{"compound": "ordered GeSe₀.₇₅S₀.₂₅", "space_group": "P1̄, no. 2", "system": "Oᵢ, ordered alloy", "method": "DD-RSH-CAM", "shortest O–Ge bond length, q = 0 [angstrom]": 1.72, "shortest O–Ge bond length, q = -2 [angstrom]": 1.92}